Simulation summary

formula; symmetry; system; theory; lowest q = 0 optical phonon frequency ν_opt (minus sign if imaginary) [cm^-1]
MgTe₄Y₂; #187; under biaxial strain of +1% in the (0001) plane; MACE-MPA-0 (machine-learned potential); 36.23
La2TiMoN4; P-6m2; -; PET-MAD-S 1.6 (machine-learned potential); 77.01
Sn2SSe; -; sheet, -1.2% uniaxial strain along a shortest lattice vector; PBE; -73.80
BaBrPPb; #25; -; PBEsol; -35.65
Al4P2AsSb; Pmm2; -1.5% uniaxial strain along [001]; SevenNet-0 (machine-learned potential); 73.67
Cd2SeTe; R3m; +2.4% biaxial strain in the (0001) plane, other dimensions held; PBE; 33.56
ordered Ga₀.₇₅Al₀.₂₅As; #25; under biaxial strain of -2% in the (100) plane; PBEsol; 69.64
AlAs₂In₂Sb; #119; under biaxial strain of -3% in the (001) plane; PET-OMat-S (machine-learned potential); 38.87